DFT results

| Crystal | Symmetry | System | Theory | Surface formation energy [J m⁻²] |
|---|---|---|---|---|
| LaMg$_2$Ni$_2$ | C2/m | (001) surface plane, terminated by Mg over Ni | r2SCAN | 0.98 |
| SrAg$_2$Al$_5$ | Immm | (103) surface plane, terminated by Ag over 2 Al | r2SCAN | 0.83 |
| ε-AuSn$_2$ | - | (001) surface plane, terminated by Sn over Au | r2SCAN | 0.50 |
| LaRu$_3$B$_2$ | P6/mmm | (0001) surface plane, terminated by a half layer of Ru over LaB$_2$ | r2SCAN | 2.21 |
| Y2AlGe3 | Pnma | (100) surface, ending in Ge over Al | r2SCAN | 0.81 |
| α-silver difluoride | - | (010) surface plane, terminated by F over Ag | r2SCAN | 0.60 |
| CrAl$_2$ | Pnma | (210) surface plane, terminated by CrAl$_2$ over CrAl$_2$ | r2SCAN | 1.25 |
| YBO2Te | Cmc21 | (100) surface, ending in YBO2Te over YBO2Te | r2SCAN | 0.42 |
| SrMnAsF | P4/nmm | (102) surface plane, terminated by MnF over As | r2SCAN | 0.68 |
| VCoB$_3$ | Cmcm | (110) surface plane, terminated by V over Co | r2SCAN | 3.78 |
| Ni$_2$FeO$_2$(BO$_3$) ludwigite | - | (111) surface plane, terminated by FeO (out of FeO$_2$B) over O, OB (out of FeO$_2$B) and Ni$_2$O$_4$ | r2SCAN+U | 1.36 |
| Ta2AuAl | I4/mmm | (101) surface, ending in half a plane of Au over Ta | r2SCAN | 2.59 |
| Ca$_2$SnS$_4$ | Pnma | (010) surface plane, terminated by a half layer of Ca over S | r2SCAN+rVV10 | 0.73 |
| La2HfSe5 | Pnma | (011) surface, ending in La over Se | r2SCAN | 0.53 |
| Heusler Ni$_2$NbGa | Fm-3m | (110) surface plane, terminated by Ni$_2$NbGa over Ni$_2$NbGa | r2SCAN | 1.99 |
| Cu$_2$SiS$_3$ | Cmc2$_1$ | (100) surface plane, terminated by CuS over SiS | r2SCAN | 0.26 |